| compound | space group | system | theory | remark | result |
|---|---|---|---|---|---|
| otherwise H-covered Si(001)-2×1 | - | reaction SiCl4(g) → SiCl3* + Cl* (dissociative adsorption) at neighbouring atoms of two dimers in one row (bare Si and bare Si), 2.36 nm² cell | r2SCAN+rVV10 | - | difference in zero-point energy between the transition state and the adsorbed state -0.02 eV; zero-point energy correction to the transition-state energy relative to the separated reactants -0.01 eV; ΔE_ZPE of adsorption, prior to reaction 0.01 eV; change in zero-point energy from the separated reactants to the product 0.03 eV |
| the reactant complex of the gas-phase ligand exchange HfH2(CH3O)2 + AlH3 → HfH3(CH3O) + AlH2(CH3O) | - | singlet | ωB97M-V//ωB97X-D3(BJ) | not checked against measurements | relative enthalpy at 298 K (vs. separated reactants) -144.2 kJ/mol |
| cubic diamond (C) | - | substitutional Mo impurity (Mo_{C}), in its lowest form at each charge | HSE06 | - | thermodynamic transition level ε(0/-1) relative to the valence band maximum at a hydrostatic volumetric strain of -1.5% 4.044 eV; thermodynamic transition level ε(0/-1) relative to the valence band maximum at a hydrostatic volumetric strain of +1.5% 4.027 eV; ε(0/-1) − E_VBM at -2% (001) biaxial strain, lowest-energy orientation 3.789 eV; ε(0/-1) − E_VBM at +2% (001) biaxial strain, lowest-energy orientation 3.678 eV; thermodynamic transition level (0/-1) relative to the valence band maximum, uniaxial stress along [110] giving -1% strain, energetically preferred orientation 3.960 eV; thermodynamic transition level (0/-1) relative to the valence band maximum, uniaxial stress along [110] giving +1% strain, energetically preferred orientation 3.953 eV |
| HfZrO4 | Pc | Mg on Hf's site next to Ti on Hf's site, polar orthorhombic phase, Hf and Zr in alternate (001) planes, charge -1, spin 1/2, about C1 symmetry | HSE06 | this charge is never the stable one | total spin-up minus spin-down population of the Hf atoms -0.01 electrons; total spin-up minus spin-down population of the Mg atoms -0.01 electrons; total spin-up minus spin-down population of the O atoms 1.03 electrons; total spin-up minus spin-down population of the Ti atoms 0.00 electrons; total spin-up minus spin-down population of the Zr atoms -0.02 electrons |